[r²SCAN] Pd2Si (space group P-62m), interstitial iron diffusion: Bader atomic charge of iron in the transition-state configuration = 0.62 e, local magnetic moment on Fe in the transition state = 3.08 μ_B, V_rel (saddle point) = 25.5 Å3, minimum Fe-Si distance at the transition state = 2.50 angstrom, minimum Fe-Pd distance at the transition state = 2.54 angstrom